crystal & space group & functional & calculated band-gap energy [eV] & experiment \\
\hline
Au3Ba2K & P-3m1, No. 164 & PBE & 0.0 & - \\
MgNaSb & F-43m, No. 216 & HSE06 & 1.8 & - \\
AlNaO4Si & P1, No. 1 & r²SCAN+rVV10 & 5.2 & - \\
Li9NS3 & Pm-3m, No. 221 & HSE06 & 3.5 & - \\
BiNbO4 (bismuth niobate) & C2/c, No. 15 & HSE06 & 3.7 & BiNbO4 (phase not stated): band gap 2.6 eV \\
CaLi6O6Pb2 & R-3, No. 148 & HSE06 & 3.4 & - \\
CuI2Tl & I4/mcm, No. 140 & r²SCAN+rVV10 & 0.8 & - \\
NbSe2S2 & P-1 & G0W0 with spin-orbit coupling & 1.1 & - \\